Relaxed structures from a DFT study of interstitial H near the interface of pseudomorphic In0.5Ga0.5As on InP(001)

They can include metastable forms and reference structures, such as a clean host or a free molecule. Learned potentials proposed many of the starting structures, and made any amorphous part.

A periodic cell (As56Ga24HIn72P40, charge -1), relaxed in r2SCAN:
193
Lattice="11.8138 0 0 0 11.8138 0 0 0 35.5036" pbc="T T T"
As 4.375 1.571 0.766
As 10.282 1.571 0.765
As 1.534 4.338 0.766
As 7.44 4.337 0.766
As 4.375 7.478 0.765
As 10.282 7.478 0.766
As 1.534 10.244 0.766
As 7.441 10.245 0.766
In 0.003 0.003 2.206
In 5.91 0.002 2.207
Ga 2.956 2.956 2.241
Ga 8.863 2.955 2.24
In 0.003 5.909 2.206
In 5.91 5.909 2.206
Ga 2.956 8.862 2.241
Ga 8.864 8.863 2.241
As 1.607 1.461 3.686
As 7.514 1.462 3.686
As 4.309 4.449 3.686
As 10.216 4.448 3.686
As 1.607 7.369 3.686
As 7.514 7.368 3.685
As 4.309 10.355 3.687
As 10.216 10.356 3.686
In 0.007 2.957 5.141
In 5.913 2.957 5.141
In 0.007 8.864 5.141
In 5.914 8.862 5.142
Ga 2.959 0.003 5.167
Ga 8.866 0.004 5.166
Ga 2.96 5.91 5.167
Ga 8.867 5.91 5.166
As 4.325 1.48 6.615
As 10.233 1.48 6.617
As 1.596 4.434 6.616
As 7.502 4.434 6.616
As 4.327 7.385 6.617
As 10.233 7.386 6.614
As 1.596 10.34 6.617
As 7.503 10.342 6.615
In 0.008 0.004 8.1
In 5.913 0.003 8.098
Ga 2.963 2.958 8.079
Ga 8.869 2.958 8.078
In 0.009 5.912 8.097
In 5.913 5.907 8.101
Ga 2.965 8.866 8.079
Ga 8.872 8.867 8.075
As 1.608 1.49 9.546
As 7.513 1.488 9.544
As 10.226 4.427 9.546
As 1.611 7.396 9.544
As 7.51 7.403 9.54
As 4.321 4.419 9.554
As 4.319 10.333 9.551
As 10.229 10.329 9.55
Ga 2.963 0.009 11.016
Ga 8.867 0.003 11.008
In 5.917 2.945 11.038
In 0.013 2.96 11.028
Ga 2.967 5.915 11.013
Ga 8.867 5.922 11
In 0.026 8.869 11.032
In 5.921 8.866 11.035
As 4.336 1.449 12.496
As 10.236 1.463 12.469
As 1.601 4.453 12.478
As 7.5 4.465 12.463
As 4.323 7.382 12.481
As 10.239 7.378 12.466
As 1.61 10.361 12.488
As 7.497 10.373 12.484
Ga 2.967 2.956 13.918
Ga 8.867 2.97 13.89
Ga 8.878 8.88 13.904
In 0.011 0.005 13.982
In 0.001 5.911 13.976
In 5.907 5.917 13.979
Ga 3.004 8.903 13.954
In 5.877 11.768 14.039
As 1.631 1.498 15.406
As 7.5 1.548 15.366
As 4.304 4.41 15.414
As 10.232 4.375 15.394
As 1.603 7.434 15.38
As 7.556 7.402 15.365
As 10.211 10.328 15.415
As 4.401 10.196 15.524
Ga 8.878 0.096 16.809
Ga 2.916 5.913 16.83
Ga 8.893 5.906 16.825
Ga 2.999 11.774 16.812
In 0.029 2.948 16.905
In 5.914 2.964 16.921
In 0.026 8.883 16.904
In 6.138 8.682 17.16
As 4.34 1.399 18.322
As 10.294 1.409 18.334
As 1.533 4.531 18.334
As 7.453 4.548 18.322
As 4.268 7.276 18.343
As 10.337 7.265 18.29
As 1.533 10.476 18.333
As 7.457 10.634 18.305
H 7.297 7.654 18.494
In 8.621 8.69 19.661
In 2.933 2.954 19.894
In 8.851 2.97 19.88
In 0.009 5.916 19.949
In 5.91 5.962 19.908
In 2.912 8.881 19.892
In 5.888 0.07 19.951
In 11.748 11.77 19.963
P 10.229 10.212 21.295
P 1.439 1.482 21.381
P 7.381 1.526 21.414
P 4.434 4.412 21.376
P 10.335 4.419 21.398
P 1.456 7.42 21.415
P 4.439 10.322 21.382
P 7.348 7.379 21.474
In 2.951 5.901 22.837
In 11.75 8.892 22.85
In 2.939 11.811 22.838
In 8.874 11.771 22.798
In 11.801 2.947 22.883
In 5.89 2.97 22.891
In 8.856 5.901 22.884
In 5.889 8.869 22.912
P 4.411 1.468 24.343
P 10.312 1.452 24.33
P 1.472 4.437 24.342
P 1.457 10.339 24.329
P 7.384 10.358 24.35
P 7.377 4.43 24.371
P 4.401 7.375 24.357
P 10.331 7.383 24.36
In 5.897 0.004 25.818
In 11.804 0.001 25.808
In 8.851 2.933 25.818
In 2.942 2.953 25.815
In 5.895 5.913 25.825
In 11.81 5.908 25.82
In 2.924 8.861 25.813
In 8.847 8.863 25.818
P 1.464 1.475 27.297
P 7.371 1.471 27.309
P 4.42 4.429 27.301
P 10.33 4.424 27.294
P 1.464 7.382 27.309
P 7.373 7.387 27.304
P 4.416 10.336 27.292
P 10.331 10.34 27.299
In 2.945 0 28.77
In 5.898 2.955 28.774
In 11.806 2.953 28.77
In 2.947 5.907 28.776
In 8.854 5.904 28.768
In 5.894 8.864 28.77
In 11.802 8.862 28.774
In 8.854 11.81 28.776
P 4.417 1.484 30.252
P 10.326 1.484 30.254
P 1.475 4.421 30.254
P 7.384 4.423 30.253
P 4.419 7.392 30.255
P 10.323 7.389 30.253
P 1.476 10.329 30.253
P 7.381 10.327 30.254
In 5.902 0.002 31.707
In 11.81 0.001 31.708
In 2.949 2.953 31.748
In 8.856 2.954 31.748
In 5.904 5.909 31.708
In 11.809 5.908 31.707
In 2.948 8.862 31.748
In 8.854 8.859 31.748
P 1.468 1.453 33.209
P 7.374 1.453 33.208
P 4.434 4.454 33.207
P 10.34 4.454 33.208
P 1.467 7.36 33.208
P 7.374 7.359 33.211
P 4.434 10.361 33.208
P 10.34 10.36 33.207
In 2.953 0.001 34.715
In 8.86 0.001 34.713
In -0.001 2.955 34.661
In 5.906 2.955 34.661
In 2.953 5.908 34.713
In 8.86 5.908 34.715
In -0.001 8.862 34.661
In 5.906 8.862 34.662

A periodic cell (As56Ga24HIn72P40, net moment 1 μB), relaxed in r2SCAN:
193
Lattice="11.8138 0 0 0 11.8138 0 0 0 35.5036" pbc="T T T"
As 4.374 1.571 0.764
As 10.282 1.571 0.764
As 1.533 4.337 0.764
As 7.44 4.337 0.764
As 4.375 7.478 0.764
As 10.282 7.478 0.764
As 1.534 10.244 0.764
As 7.44 10.244 0.764
In 0.001 0.002 2.199
In 5.907 0.002 2.199
Ga 2.954 2.956 2.236
Ga 8.861 2.957 2.234
In 0 5.909 2.2
In 5.908 5.909 2.199
Ga 2.953 8.863 2.234
Ga 8.861 8.863 2.236
As 1.6 1.464 3.679
As 7.507 1.467 3.675
As 4.303 4.453 3.678
As 10.208 4.453 3.678
As 1.6 7.372 3.677
As 7.507 7.371 3.678
As 4.3 10.36 3.677
As 10.209 10.361 3.678
In 5.906 2.961 5.126
In 11.81 2.96 5.125
In 5.902 8.867 5.124
In 11.812 8.867 5.126
Ga 2.951 0.006 5.154
Ga 8.857 0.011 5.15
Ga 2.951 5.916 5.152
Ga 8.858 5.914 5.154
As 4.315 1.487 6.601
As 10.219 1.489 6.603
As 1.583 4.44 6.598
As 7.491 4.44 6.604
As 4.312 7.395 6.603
As 10.22 7.395 6.602
As 1.583 10.346 6.605
As 7.486 10.353 6.594
Ga 8.85 8.88 8.043
In 5.902 0.012 8.077
In 11.807 0.012 8.075
Ga 2.949 2.967 8.05
Ga 8.856 2.967 8.06
In 5.901 5.92 8.076
In 11.811 5.918 8.073
Ga 2.948 8.871 8.06
As 1.59 1.503 9.521
As 7.495 1.499 9.531
As 4.3 4.435 9.524
As 10.213 4.439 9.529
As 1.589 7.402 9.531
As 7.493 7.422 9.516
As 4.303 10.344 9.531
As 10.2 10.344 9.52
Ga 2.942 0.02 10.977
Ga 8.854 0.016 10.984
In 5.896 2.97 11
In 11.812 2.97 11
Ga 2.947 5.917 10.985
Ga 8.854 5.945 10.963
In 5.896 8.875 11.007
In 11.791 8.872 10.989
As 7.481 4.499 12.422
As 1.557 10.375 12.431
As 4.305 1.479 12.455
As 10.22 1.48 12.451
As 1.58 4.463 12.464
As 4.305 7.381 12.459
As 10.219 7.381 12.462
As 7.487 10.369 12.462
Ga 8.857 3.023 13.835
Ga 2.945 2.97 13.896
Ga 2.908 8.877 13.858
Ga 8.854 8.877 13.893
In 5.894 0.018 13.954
In 11.806 0.017 13.951
In 5.901 5.926 13.958
In 11.81 5.924 13.968
As 7.492 1.609 15.307
As 4.248 10.319 15.339
As 1.591 1.523 15.391
As 4.297 4.417 15.391
As 10.207 4.407 15.388
As 1.589 7.443 15.398
As 7.519 7.421 15.399
As 10.204 10.321 15.392
Ga 8.866 0.132 16.692
Ga 2.938 0.007 16.817
Ga 2.946 5.925 16.822
Ga 8.861 5.898 16.838
In 5.823 8.839 16.807
In 5.893 2.968 16.896
In 11.806 2.963 16.902
In 11.797 8.873 16.92
As 7.149 10.77 17.976
As 4.328 1.406 18.311
As 10.267 1.367 18.315
As 1.546 4.536 18.314
As 7.452 4.521 18.327
As 10.297 7.245 18.33
As 4.373 7.28 18.33
As 1.549 10.436 18.325
H 8.138 9.824 18.844
In 8.871 2.947 19.885
In 2.931 2.962 19.884
In 0.023 5.885 19.944
In 5.913 5.885 19.943
In 2.957 8.854 19.887
In 11.811 11.793 19.936
In 5.849 0.067 19.959
In 8.998 8.668 20.119
P 1.474 1.48 21.391
P 7.402 1.483 21.397
P 4.441 4.384 21.395
P 10.36 4.386 21.398
P 1.488 7.393 21.4
P 4.459 10.293 21.39
P 7.364 7.305 21.491
P 10.412 10.303 21.471
In 0.013 2.929 22.901
In 5.92 2.935 22.899
In 8.881 5.83 22.919
In 2.97 5.889 22.86
In 0.062 8.841 22.95
In 5.917 8.843 22.922
In 2.965 11.795 22.853
In 8.876 11.793 22.878
P 4.435 1.45 24.349
P 10.345 1.454 24.365
P 1.494 4.421 24.352
P 7.394 4.383 24.396
P 4.431 7.357 24.367
P 10.352 7.352 24.363
P 1.53 10.335 24.389
P 7.401 10.328 24.365
In 2.965 2.937 25.83
In 0.017 5.886 25.843
In 5.917 5.888 25.842
In 8.878 8.838 25.838
In 0.017 11.799 25.84
In 5.915 11.8 25.839
In 8.876 2.915 25.865
In 2.983 8.841 25.862
P 7.389 1.448 27.327
P 1.489 1.466 27.311
P 4.439 4.413 27.311
P 10.352 4.413 27.317
P 1.488 7.366 27.317
P 7.394 7.367 27.31
P 4.454 10.326 27.326
P 10.351 10.321 27.309
In 0.014 2.94 28.792
In 5.915 2.94 28.79
In 2.964 5.89 28.793
In 8.873 5.893 28.789
In 0.011 8.846 28.789
In 5.927 8.845 28.795
In 2.964 11.803 28.791
In 8.873 11.79 28.797
P 4.431 1.475 30.265
P 10.34 1.473 30.261
P 1.491 4.411 30.266
P 7.397 4.412 30.26
P 4.434 7.38 30.261
P 10.339 7.381 30.262
P 1.49 10.319 30.26
P 7.401 10.314 30.272
In 0.008 5.898 31.718
In 5.915 5.897 31.717
In 0.009 11.804 31.717
In 5.915 11.805 31.718
In 2.962 2.944 31.762
In 8.868 2.944 31.756
In 8.872 8.848 31.765
In 2.962 8.851 31.756
P 1.475 1.447 33.213
P 7.383 1.448 33.212
P 4.442 4.449 33.213
P 10.347 4.448 33.211
P 1.476 7.355 33.211
P 7.382 7.352 33.214
P 4.441 10.355 33.211
P 10.35 10.355 33.214
In 0.004 2.949 34.663
In 5.912 2.949 34.663
In 2.958 5.904 34.717
In 8.866 5.902 34.717
In 0.006 8.856 34.664
In 5.912 8.856 34.663
In 2.958 11.809 34.717
In 8.866 11.81 34.717

A periodic cell (As56Ga24HIn72P40, net moment 1 μB), relaxed in r2SCAN:
193
Lattice="11.8138 0 0 0 11.8138 0 0 0 35.5036" pbc="T T T"
As 4.378 1.57 0.767
As 10.284 1.571 0.766
As 1.536 4.337 0.766
As 7.443 4.337 0.766
As 4.377 7.478 0.766
As 10.284 7.478 0.766
As 1.536 10.244 0.767
As 7.443 10.244 0.766
In 0.004 0 2.204
In 5.91 0 2.205
Ga 2.957 2.953 2.24
Ga 8.864 2.954 2.24
In 0.003 5.907 2.204
In 5.91 5.907 2.204
Ga 2.957 8.86 2.24
Ga 8.864 8.861 2.239
As 1.607 1.459 3.686
As 7.514 1.459 3.686
As 4.309 4.447 3.685
As 10.216 4.447 3.686
As 1.607 7.365 3.686
As 7.514 7.366 3.685
As 4.31 10.353 3.687
As 10.216 10.354 3.685
In 0.005 2.953 5.136
In 5.911 2.953 5.135
In 0.005 8.86 5.135
In 5.913 8.858 5.137
Ga 2.958 -0.001 5.163
Ga 8.865 0 5.163
Ga 2.958 5.905 5.163
Ga 8.864 5.907 5.163
As 4.324 1.476 6.615
As 10.231 1.476 6.615
As 1.594 4.427 6.616
As 7.5 4.428 6.614
As 4.324 7.381 6.615
As 10.23 7.384 6.614
As 1.594 10.334 6.615
As 7.502 10.335 6.615
Ga 2.959 2.951 8.074
Ga 8.865 2.953 8.07
In 0.005 5.906 8.088
In 5.91 5.902 8.092
Ga 2.96 8.858 8.071
Ga 8.868 8.86 8.073
In 0.006 11.812 8.09
In 5.912 11.811 8.089
As 1.604 1.48 9.547
As 7.51 1.482 9.543
As 10.223 4.421 9.543
As 1.605 7.388 9.543
As 7.506 7.392 9.541
As 4.316 10.327 9.544
As 10.228 10.326 9.549
As 4.317 4.415 9.551
Ga 8.867 0 10.999
In 5.912 2.94 11.027
In 0.005 2.951 11.018
Ga 2.958 5.903 11.001
Ga 8.863 5.908 10.994
In 0.018 8.86 11.024
In 5.912 8.858 11.021
Ga 2.961 11.809 11.004
As 4.328 1.443 12.488
As 10.232 1.458 12.475
As 1.595 4.441 12.475
As 7.501 4.446 12.468
As 4.32 7.366 12.474
As 10.232 7.367 12.465
As 1.607 10.35 12.488
As 7.5 10.356 12.472
Ga 2.959 2.943 13.908
Ga 8.867 2.958 13.902
Ga 2.974 8.858 13.93
Ga 8.871 8.866 13.895
In 5.906 5.902 13.964
In 11.81 5.9 13.964
In 0.008 11.811 13.974
In 5.91 11.79 13.998
As 1.617 1.497 15.409
As 7.51 1.524 15.394
As 4.305 4.391 15.4
As 10.22 4.389 15.404
As 1.587 7.418 15.396
As 7.525 7.41 15.37
As 10.214 10.308 15.403
As 4.343 10.261 15.458
Ga 8.88 0.038 16.815
Ga 2.913 5.881 16.803
Ga 8.86 5.909 16.822
Ga 2.968 11.799 16.843
In 0.01 2.946 16.905
In 5.907 2.953 16.914
In 11.809 8.861 16.915
In 5.982 8.8 16.992
As 4.355 1.386 18.332
As 10.276 1.391 18.335
As 1.529 4.531 18.336
As 7.446 4.539 18.321
As 4.27 7.257 18.336
As 10.257 7.288 18.323
As 1.53 10.449 18.329
As 7.472 10.521 18.329
H 6.894 7.67 18.393
In 5.898 0.029 19.95
In 11.804 0.004 19.947
In 2.952 2.965 19.897
In 8.852 2.967 19.887
In 5.906 5.936 19.919
In 11.799 5.921 19.936
In 2.924 8.884 19.908
In 8.826 8.868 19.867
P 1.467 1.505 21.392
P 7.379 1.515 21.4
P 4.443 4.418 21.388
P 10.339 4.414 21.393
P 1.458 7.409 21.4
P 7.373 7.414 21.405
P 4.439 10.32 21.392
P 10.333 10.309 21.386
In 8.862 0.002 22.849
In 2.954 5.908 22.85
In 2.952 0.006 22.853
In 5.903 2.965 22.897
In 11.811 2.959 22.893
In 8.858 5.913 22.858
In 5.904 8.866 22.902
In 11.803 8.868 22.897
P 4.423 1.474 24.348
P 10.33 1.473 24.347
P 1.481 4.443 24.347
P 4.419 7.38 24.349
P 1.48 10.35 24.346
P 7.388 10.354 24.349
P 7.388 4.444 24.353
P 10.328 7.38 24.353
In -0.001 0.006 25.826
In 5.905 0.007 25.828
In 2.951 2.958 25.826
In 8.859 2.957 25.827
In 0 5.911 25.828
In 5.904 5.914 25.828
In 2.95 8.865 25.827
In 8.857 8.867 25.828
P 1.475 1.481 27.301
P 7.382 1.481 27.303
P 4.43 4.434 27.301
P 10.338 4.434 27.301
P 1.474 7.388 27.303
P 7.38 7.389 27.303
P 4.431 10.341 27.301
P 10.338 10.342 27.301
In 2.953 0.004 28.78
In 8.861 0.004 28.78
In 0 2.957 28.779
In 5.906 2.958 28.779
In 2.953 5.91 28.78
In 8.86 5.911 28.779
In -0.001 8.865 28.779
In 5.905 8.865 28.78
P 4.425 1.488 30.254
P 10.332 1.488 30.255
P 1.483 4.425 30.255
P 7.39 4.425 30.254
P 4.425 7.395 30.255
P 10.332 7.395 30.254
P 1.483 10.332 30.254
P 7.39 10.332 30.255
In 0.001 0.003 31.712
In 5.908 0.003 31.712
In 0.001 5.91 31.711
In 5.908 5.91 31.712
In 2.954 2.956 31.753
In 8.861 2.956 31.753
In 2.954 8.863 31.753
In 8.861 8.863 31.753
P 1.473 1.455 33.209
P 7.379 1.455 33.209
P 4.438 4.456 33.209
P 10.345 4.456 33.209
P 1.472 7.362 33.209
P 7.379 7.362 33.209
P 4.438 10.363 33.209
P 10.345 10.363 33.209
In 2.956 0.002 34.716
In 8.862 0.002 34.716
In 0.002 2.955 34.662
In 5.909 2.955 34.663
In 2.955 5.908 34.716
In 8.862 5.908 34.716
In 0.002 8.862 34.663
In 5.909 8.862 34.662

A periodic cell (As56Ga24HIn72P40, charge -1), relaxed in r2SCAN:
193
Lattice="11.8138 0 0 0 11.8138 0 0 0 35.5036" pbc="T T T"
As 4.376 1.568 0.767
As 10.284 1.568 0.767
As 1.534 4.335 0.768
As 7.442 4.335 0.767
As 4.376 7.475 0.767
As 10.283 7.475 0.767
As 1.535 10.242 0.767
As 7.441 10.242 0.767
Ga 2.956 2.951 2.243
Ga 8.863 2.951 2.242
In 0.002 5.905 2.209
In 5.909 5.904 2.208
Ga 2.956 8.858 2.242
Ga 8.863 8.858 2.242
In 0.002 11.811 2.209
In 5.909 11.812 2.209
As 1.606 1.457 3.685
As 7.513 1.457 3.686
As 4.308 4.444 3.686
As 10.215 4.443 3.686
As 1.605 7.364 3.686
As 7.512 7.364 3.684
As 4.307 10.351 3.686
As 10.214 10.351 3.686
In 0.004 2.95 5.143
In 5.912 2.951 5.142
In 0.003 8.857 5.142
In 5.91 8.857 5.141
Ga 2.956 5.904 5.168
Ga 8.863 5.903 5.165
Ga 2.957 11.811 5.167
Ga 8.864 11.812 5.168
As 4.323 1.472 6.613
As 10.23 1.473 6.616
As 1.593 4.426 6.616
As 7.5 4.428 6.615
As 4.323 7.378 6.614
As 10.229 7.376 6.612
As 1.593 10.334 6.614
As 7.499 10.333 6.613
Ga 2.961 2.949 8.078
Ga 8.868 2.954 8.078
In 0.001 5.899 8.099
In 5.908 5.901 8.1
Ga 2.958 8.856 8.076
Ga 8.864 8.853 8.073
In 0.004 11.808 8.1
In 5.911 11.809 8.096
As 1.604 1.481 9.542
As 7.508 1.485 9.537
As 4.314 4.415 9.55
As 1.6 7.387 9.541
As 7.507 7.388 9.541
As 4.314 10.322 9.545
As 10.222 10.315 9.541
As 10.221 4.418 9.553
In 0.012 2.947 11.033
In 5.922 2.953 11.033
Ga 2.95 5.902 11.01
Ga 8.859 5.909 11.016
In 0.002 8.845 11.031
In 5.911 8.852 11.028
Ga 2.959 11.81 11.008
Ga 8.867 11.811 10.992
As 10.235 1.441 12.46
As 4.329 1.454 12.474
As 7.524 4.422 12.48
As 1.586 4.451 12.483
As 10.246 7.346 12.483
As 4.322 7.356 12.474
As 1.593 10.344 12.471
As 7.5 10.36 12.46
Ga 2.955 2.951 13.908
Ga 8.965 2.981 13.944
Ga 2.95 8.848 13.916
Ga 8.88 8.871 13.884
In 11.741 5.803 14.038
In 5.917 5.878 13.963
In 0.009 11.811 13.975
In 5.908 11.801 13.987
As 7.455 7.487 15.326
As 1.59 1.528 15.404
As 7.529 1.512 15.372
As 4.298 4.401 15.409
As 1.582 7.386 15.371
As 4.27 10.321 15.41
As 10.205 10.313 15.406
As 10.048 4.495 15.513
Ga 2.935 0.023 16.832
Ga 8.848 0.021 16.845
In 11.738 3.013 16.806
Ga 2.929 5.915 16.845
In 5.909 2.929 16.874
In 0.03 8.875 16.873
In 5.894 8.879 16.91
Ga 8.338 6.479 17.392
As 4.365 1.378 18.325
As 10.305 1.379 18.309
As 1.525 4.495 18.302
As 4.348 7.278 18.324
H 7.38 7.416 18.316
As 1.547 10.444 18.328
As 7.452 10.457 18.329
As 7.417 4.433 18.378
As 10.384 7.344 18.393
In 5.911 0.006 19.931
In 8.891 2.912 19.896
In 2.949 2.955 19.875
In 5.898 5.88 19.931
In 2.949 8.852 19.878
In 8.877 8.873 19.89
In 11.81 11.809 19.933
In 0.041 5.873 19.952
P 1.47 1.498 21.389
P 7.373 1.498 21.408
P 4.404 4.41 21.412
P 10.343 4.404 21.4
P 1.473 7.41 21.409
P 7.375 7.402 21.39
P 4.437 10.311 21.387
P 10.337 10.345 21.422
In 8.851 5.913 22.846
In 2.954 11.811 22.841
In 8.855 0.012 22.872
In 0.002 2.951 22.89
In 5.894 2.962 22.885
In 2.944 5.91 22.869
In 5.911 8.854 22.882
In 11.805 8.869 22.888
P 4.421 1.467 24.35
P 10.332 1.479 24.364
P 1.473 4.437 24.363
P 7.386 4.438 24.35
P 4.426 7.381 24.357
P 10.329 7.376 24.351
P 1.483 10.346 24.351
P 7.382 10.342 24.357
In 0.001 0 25.824
In 5.902 0 25.825
In 2.952 2.951 25.823
In 8.856 2.961 25.829
In 5.907 5.908 25.824
In 11.806 5.909 25.829
In 2.952 8.863 25.825
In 8.858 8.859 25.823
P 1.474 1.476 27.307
P 7.379 1.477 27.305
P 4.431 4.43 27.303
P 10.333 4.434 27.312
P 1.473 7.385 27.305
P 7.381 7.383 27.307
P 4.429 10.339 27.309
P 10.337 10.337 27.303
In 2.951 0.001 28.782
In 8.859 0 28.777
In 5.905 2.954 28.778
In 11.812 2.954 28.778
In 2.952 5.907 28.777
In 8.857 5.91 28.785
In 5.905 8.861 28.778
In 11.812 8.861 28.778
P 4.424 1.485 30.258
P 10.33 1.484 30.257
P 1.482 4.422 30.257
P 7.387 4.421 30.259
P 4.423 7.391 30.257
P 10.331 7.393 30.259
P 1.481 10.329 30.258
P 7.389 10.329 30.257
In -0.001 0 31.712
In 5.907 0 31.712
In 0 5.907 31.712
In 5.905 5.907 31.713
In 2.953 2.954 31.753
In 8.86 2.953 31.753
In 2.953 8.86 31.753
In 8.86 8.861 31.754
P 1.471 1.452 33.211
P 7.378 1.452 33.211
P 4.436 4.453 33.212
P 10.344 4.453 33.21
P 1.471 7.359 33.211
P 7.378 7.359 33.211
P 4.437 10.36 33.21
P 10.344 10.36 33.212
In 2.954 -0.001 34.717
In 8.861 -0.001 34.718
In 0.001 2.953 34.665
In 5.908 2.952 34.665
In 2.954 5.906 34.718
In 8.861 5.906 34.717
In 0.001 8.859 34.665
In 5.908 8.86 34.665

A periodic cell (As56Ga24HIn72P40, net moment 1 μB), relaxed in r2SCAN:
193
Lattice="11.8138 0 0 0 11.8138 0 0 0 35.5036" pbc="T T T"
As 4.376 1.568 0.764
As 10.283 1.569 0.764
As 1.535 4.334 0.764
As 7.442 4.334 0.764
As 4.376 7.476 0.764
As 10.283 7.475 0.764
As 1.535 10.241 0.764
As 7.442 10.241 0.764
Ga 2.956 2.951 2.236
Ga 8.863 2.951 2.236
In 0.002 5.904 2.2
In 5.909 5.904 2.199
Ga 2.955 8.858 2.236
Ga 8.862 8.858 2.236
In 0.002 11.811 2.2
In 5.909 11.811 2.2
As 1.604 1.457 3.679
As 7.511 1.456 3.68
As 4.307 4.446 3.681
As 10.213 4.446 3.681
As 1.604 7.363 3.68
As 7.511 7.364 3.679
As 4.306 10.353 3.681
As 10.213 10.353 3.681
In 0.002 2.95 5.13
In 5.91 2.951 5.13
In 0.001 8.857 5.13
In 5.908 8.857 5.129
Ga 2.955 5.905 5.159
Ga 8.861 5.905 5.157
Ga 2.955 11.812 5.157
Ga 8.862 11.812 5.159
As 4.321 1.476 6.606
As 10.228 1.476 6.609
As 1.59 4.426 6.608
As 7.497 4.428 6.607
As 4.321 7.383 6.608
As 10.227 7.381 6.606
As 1.59 10.334 6.606
As 7.496 10.332 6.607
Ga 2.957 2.952 8.067
Ga 8.864 2.955 8.066
In 5.905 5.902 8.085
In 11.812 5.901 8.083
Ga 2.955 8.859 8.066
Ga 8.862 8.857 8.065
In 0.001 11.809 8.083
In 5.906 11.809 8.081
As 1.601 1.479 9.533
As 7.504 1.483 9.527
As 4.311 4.419 9.541
As 10.219 4.421 9.541
As 1.598 7.387 9.531
As 7.505 7.386 9.534
As 4.312 10.327 9.539
As 10.221 10.321 9.534
Ga 2.955 -0.001 11.002
Ga 8.863 0.002 10.984
In 0.007 2.949 11.015
In 5.914 2.95 11.015
Ga 2.947 5.906 10.999
Ga 8.858 5.908 11.005
In 0.002 8.849 11.014
In 5.909 8.853 11.013
As 10.236 1.445 12.453
As 4.324 1.458 12.469
As 1.587 4.444 12.471
As 7.517 4.42 12.467
As 4.319 7.362 12.464
As 10.245 7.352 12.47
As 1.59 10.343 12.465
As 7.497 10.358 12.45
Ga 2.953 2.952 13.911
Ga 8.941 2.976 13.932
In 5.905 5.875 13.948
Ga 2.95 8.85 13.913
Ga 8.881 8.876 13.878
In 11.75 5.821 14.017
In 0.004 11.809 13.969
In 5.907 11.802 13.975
As 7.473 7.459 15.308
As 1.596 1.512 15.399
As 7.528 1.504 15.368
As 4.299 4.399 15.405
As 1.587 7.385 15.367
As 4.284 10.315 15.404
As 10.208 10.311 15.401
As 10.098 4.457 15.483
Ga 8.853 0.017 16.843
In 11.762 2.991 16.848
Ga 2.932 5.913 16.844
Ga 2.947 0.012 16.853
In 5.91 2.926 16.87
In 0.031 8.873 16.87
In 5.91 8.861 16.917
Ga 8.335 6.486 17.408
As 4.375 1.377 18.326
As 10.305 1.369 18.315
As 1.536 4.496 18.309
As 4.354 7.272 18.32
H 7.372 7.423 18.314
As 1.549 10.435 18.328
As 7.46 10.45 18.324
As 7.429 4.427 18.363
As 10.39 7.339 18.388
In 5.917 -0.001 19.942
In 8.894 2.911 19.912
In 2.959 2.951 19.892
In 5.906 5.873 19.938
In 2.956 8.847 19.891
In 8.889 8.876 19.906
In 0.006 11.805 19.95
In 0.042 5.872 19.967
P 1.479 1.494 21.393
P 7.38 1.491 21.41
P 4.416 4.406 21.414
P 10.349 4.4 21.403
P 1.481 7.404 21.411
P 7.384 7.397 21.385
P 4.445 10.306 21.387
P 10.348 10.341 21.428
In 8.862 0.008 22.885
In 0.009 2.947 22.902
In 5.902 2.955 22.898
In 2.954 5.906 22.88
In 8.857 5.911 22.858
In 5.92 8.848 22.89
In 0.001 8.864 22.902
In 2.963 11.806 22.854
P 4.429 1.462 24.353
P 10.339 1.476 24.367
P 1.482 4.433 24.363
P 7.393 4.433 24.352
P 4.434 7.377 24.358
P 10.336 7.371 24.353
P 1.492 10.342 24.354
P 7.389 10.336 24.357
In 2.958 2.947 25.832
In 8.863 2.957 25.837
In 0 5.904 25.836
In 5.914 5.904 25.832
In 2.961 8.859 25.833
In 8.864 8.855 25.831
In 0.008 11.81 25.833
In 5.909 11.808 25.833
P 1.48 1.473 27.309
P 7.385 1.473 27.305
P 4.437 4.427 27.304
P 10.34 4.431 27.313
P 1.48 7.381 27.305
P 7.387 7.38 27.308
P 4.435 10.335 27.31
P 10.343 10.333 27.304
In 0.004 2.951 28.783
In 5.911 2.95 28.782
In 2.958 5.903 28.782
In 8.863 5.906 28.789
In 0.004 8.857 28.782
In 5.911 8.857 28.783
In 2.957 11.811 28.787
In 8.865 11.81 28.781
P 4.428 1.483 30.258
P 10.334 1.482 30.256
P 1.486 4.42 30.257
P 7.391 4.419 30.258
P 4.428 7.388 30.256
P 10.336 7.391 30.259
P 1.485 10.326 30.258
P 7.394 10.326 30.257
In 0.004 5.904 31.712
In 5.909 5.904 31.713
In 0.003 11.811 31.713
In 5.911 11.811 31.712
In 2.957 2.951 31.754
In 8.864 2.95 31.754
In 2.957 8.857 31.753
In 8.864 8.859 31.755
P 1.473 1.451 33.209
P 7.381 1.45 33.209
P 4.439 4.452 33.211
P 10.346 4.452 33.209
P 1.474 7.357 33.21
P 7.38 7.357 33.209
P 4.439 10.358 33.209
P 10.346 10.359 33.211
In 0.003 2.951 34.66
In 5.91 2.951 34.661
In 2.956 5.904 34.715
In 8.863 5.904 34.714
In 0.003 8.857 34.661
In 5.91 8.858 34.66
In 2.956 11.811 34.714
In 8.863 11.812 34.715
